crystal  space group  theory  ⟨ε2^inter⟩ (800–2500 nm)
Sr5Ge5Si2  C2/m  DFT (r2SCAN)  15
NbRuIrPt  Pmmm  DFT (r2SCAN)  30
Sr2PdGaN  P21/m  DFT (r2SCAN)  17
Pd7SnSe2  I4/mmm  DFT (r2SCAN)  39
TaNb2In  Cmmm  DFT (r2SCAN)  34
BaRhZn2Ge  P4/mmm  DFT (r2SCAN)  11
Y5In2Si2  Cmce  DFT (r2SCAN)  28
LaScZn10  Pmmm  DFT (r2SCAN)  33
Pd5AuP  P4/mmm  DFT (r2SCAN)  45
HfZrZn2In  Amm2  DFT (r2SCAN)  28
Sc2Rh5GeB2  P4/mbm  DFT (r2SCAN)  33
CaPd6Ag5  Immm  DFT (r2SCAN)  19
CaCr4O8  R-3m  r2SCAN+U  2.6
LaGa3  C2/m  DFT (r2SCAN)  37
Sc6PdSb2  P-62m  DFT (r2SCAN)  30
Pt2RhSi  C2/m  DFT (r2SCAN)  41
HfNbMn2  I4/mmm  DFT (r2SCAN)  31
Zr2Ti2N3  C2/m  DFT (r2SCAN)  33
Y4GaC2Bi  P-6m2  DFT (r2SCAN)  15
Sc2Rh5SnB2  P4/mbm  DFT (r2SCAN)  30
Ca2Cu4SnSb3  P-4m2  DFT (r2SCAN)  18
ScMgAu2Si2  P-6m2  DFT (r2SCAN)  15
Ag2Au3Al  Cmmm  DFT (r2SCAN)  35
MgTi2Ir2CuAl2  P-4m2  DFT (r2SCAN)  7.1
Sc3RuGaAl2Ge2  Amm2  DFT (r2SCAN)  20
La2Cu3AlGe4  P-4m2  DFT (r2SCAN)  31
Rh2InSi2  I4/mmm  DFT (r2SCAN)  21
Ti2MoSi  P4/mmm  DFT (r2SCAN)  33
Zr2RhPt5  Pbam  DFT (r2SCAN)  19
Ca3Pd2Au7  R-3m  DFT (r2SCAN)  36
Sr4Zn2GaSi5  P-6m2  DFT (r2SCAN)  11
NbNi2B4  Immm  DFT (r2SCAN)  24